PBEsol gives CsRbH2S2 (Pm, No. 6) (+1.5% (100) biaxial strain) (remark: doubtful: the differences between the cells may be largely numerical noise or rounding; without LO-TO splitting) a highest phonon wavenumber at q = 0 (without LO–TO splitting) of 2568 cm^-1.

PET-OMat-S (machine-learned potential) predicts that CdInAlSe3Te (P1, No. 1) has a mean atomic volume of 30.1 Å³ per atom.

r2SCAN+D3(BJ) gives NaO2Cl (C2/c, No. 15) (uniaxial ε_[001] = +1%, ε⊥ = 0) a strain energy of 0.335 meV per atom and a longitudinal stress in uniaxial tension (+) or compression (−) of 0.741 GPa.

r²SCAN gives La2CrMoO8 (C2, No. 5) (remark: doubtful) a harmonic mean of the directional hole effective masses of 4.677 m_e, a Hill shear modulus of 34.26 GPa, a polycrystalline Young's modulus (Hill) of 94.43 GPa, a highest zone-center phonon frequency of the computed cell of 891.6 cm^-1, a maximum atom-resolved spin moment of 1.613 μ_B and a Poisson's ratio (Voigt–Reuss–Hill average) of 0.378.

HSE06 gives Al5P4Sb (R3m) (+0.5% biaxial strain in the (0001) plane) a calculated minimum direct band gap of 1.383 eV.

MACE-MPA-0 (machine-learned potential) predicts that Cd3Nb2O8 (C2/m, No. 12) has a mean atomic volume of 15.2 Å³ per atom.

PBEsol+DMFT gives TiS3 (P21/m) a largest paramagnetic-state d-shell local moment at long times of 0.019 μ_B and a largest unscreened (instantaneous) d-shell local moment of 1.484 μ_B.

PET-OMat-S+D3(BJ) (machine-learned potential) predicts that GeBiSe3 (P-31m) has an enthalpy of formation of -0.32 eV per atom.